DFT results

[PET-OMat-S (machine-learned potential)] Na₄InRh₃Se₈ (R3̄m): formation enthalpy = -0.70 eV atom⁻¹
[SG4] Bi₂Te₂Se (P2₁/m) (remark: doubtful: it includes the strain energy of another functional's geometry): formation enthalpy = -0.19 eV atom⁻¹; vs measured: Bi2Te2Se (R-3m): formation enthalpy = -112 kJ/mol
[PBEsol] Ag₂GaBO₄ (I4̄): formation enthalpy = -1.37 eV atom⁻¹
[PBEsol] PtAu₅Cu₆ (Immm): formation enthalpy = -0.08 eV atom⁻¹
[PET-OMat-S (machine-learned potential)] Zr₄MoGe₃ (I4/mcm): formation enthalpy = -0.70 eV atom⁻¹
[HSE06+D3(BJ)] Pd5BiSe2 (I4/mmm), sheet, 1 layer (remark: doubtful: it includes the strain energy of another functional's geometry): formation enthalpy = -0.24 eV atom⁻¹
[HSE06] TiAlBr5Cl (P1) (remark: doubtful: it includes the strain energy of another functional's geometry): formation enthalpy = -1.33 eV atom⁻¹
[r2SCAN+D3(BJ)] BaIrSbO₆ (P312) (remark: doubtful: it includes the strain energy of another functional's geometry): formation enthalpy = -1.73 eV atom⁻¹
[TM] Co₃Pd (I4/mmm) (remark: doubtful: it includes the strain energy of another functional's geometry): formation enthalpy = 0.07 eV atom⁻¹
[HSE06] Ni2CuIn (I-4m2) (remark: doubtful: it includes the strain energy of another functional's geometry): formation enthalpy = -0.03 eV atom⁻¹
[SevenNet-0 (machine-learned potential)] Ac₄Cd₄As₃PO₄ (I4mm): formation enthalpy = -1.83 eV atom⁻¹
[PBEsol] In₄AlGaP₄Sb₂ (Cm) (remark: doubtful: it relaxed to a cell whose proportions differ from the given one's by over 8%): formation enthalpy = -0.20 eV atom⁻¹
[BLYP] ScTaAu₈ (P4/m): formation enthalpy = -0.25 eV atom⁻¹
[N12] YbB₆ (Pm3̄m) (remark: doubtful: it includes the strain energy of another functional's geometry): formation enthalpy = -0.40 eV atom⁻¹
[LDA] PtPd₂Al (I4/mcm) (remark: doubtful: it includes the strain energy of another functional's geometry): formation enthalpy = -0.67 eV atom⁻¹
[PET-OMAD-S (machine-learned potential)] BaSr8As6 (R-3): formation enthalpy = -1.11 eV atom⁻¹